{"compound": "amorphous SiO2 with 4.1 OH per nm²", "system": "F atom (bonded to Si of the surface) of reacted F2 (split into F (on Si) and FHO (with OH from the slab, with no bond to the surface)), coverage 0.69 per nm²", "method": "r2SCAN+rVV10", "remark": "one small patch, and a learned potential made the glass; the surface is metastable, as it has a lower form; other products may be lower", "bond length F-Si (to the surface) [Å]": 1.57, "height above the adsorbate-free surface's top heavy atom [Å]": -0.4}